Computed values

| Compound | Symmetry | Theory | Highest spin moment of any atom [Bohr magnetons] | measured |
|---|---|---|---|---|
| cubic perovskite KNiF3 | Pm-3m | vdW-DF-cx | 1.543 | ordered moment 1.9 μB (perovskite, for Ni, neutron diffraction) |
| Cl6Cs2HoK | Fm-3m | DFT (LDA) | 3.809 | - |